{"formula": "Y2ZnIn", "sg": "I4/mmm", "xc": "HSE", "mean atomic volume [Å^3/atom]": 24.9}